The (010) surface of SnGe2Se2Te (Cmc21) (9.1 Å film) was studied in PET-OMat-S (machine-learned potential), where its surface formation energy equals 0.15 J m⁻².